Task: estimate the r²SCAN result for the 119Sn Mössbauer spectrum of Rh1 Sn4 Sr2 Zn3 [P-4m2].
Answer: average isomer shift relative to CaSnO3 or SnO2 2.00 mm/s

Q: What does r²SCAN give for the 119Sn Mössbauer spectrum of Ba2Au3AlSn4 [P-4m2]?
A: The average isomer shift relative to CaSnO3 or SnO2 is 2.04 mm/s.

Q: What does r²SCAN give for the 119Sn Mössbauer spectrum of Ni2 Sn5 [C2/c]?
A: The average isomer shift relative to CaSnO3 or SnO2 is 2.33 mm/s.

Task: estimate the r²SCAN result for the 119Sn Mössbauer spectrum of As1 Ba2 Pt4 Sn3 [P-4m2].
Answer: average isomer shift relative to CaSnO3 or SnO2 1.85 mm/s

Task: estimate the r²SCAN result for the 119Sn Mössbauer spectrum of La3Sn2O [Pnma].
Answer: average isomer shift relative to CaSnO3 or SnO2 2.02 mm/s

Task: estimate the r²SCAN result for the 119Sn Mössbauer spectrum of Ca1 Pd1 Sn3 [I4mm].
Answer: average isomer shift relative to CaSnO3 or SnO2 2.20 mm/s

Q: What does r²SCAN give for the 119Sn Mössbauer spectrum of Sr2Au4GaSn3 [P-4m2]?
A: The average isomer shift relative to CaSnO3 or SnO2 is 1.90 mm/s.

Task: estimate the r²SCAN result for the 119Sn Mössbauer spectrum of Ba2ZnGa3Sn4 [P-4m2].
Answer: average isomer shift relative to CaSnO3 or SnO2 2.14 mm/s

Q: What does r²SCAN give for the 119Sn Mössbauer spectrum of Pd10Au11Sn3 [P4mm]?
A: The average isomer shift relative to CaSnO3 or SnO2 is 1.71 mm/s.

Task: estimate the r²SCAN result for the 119Sn Mössbauer spectrum of Ag1 Sn1 Tm1 [P-62m].
Answer: average isomer shift relative to CaSnO3 or SnO2 1.70 mm/s

Task: estimate the r²SCAN result for the 119Sn Mössbauer spectrum of Ba2 Ga4 Mg1 Sn3 [P-4m2].
Answer: average isomer shift relative to CaSnO3 or SnO2 2.03 mm/s

Q: What does r²SCAN give for the 119Sn Mössbauer spectrum of Ho2 Pb3 S12 Sn3 [Pmc21]?
A: The average isomer shift relative to CaSnO3 or SnO2 is 1.18 mm/s.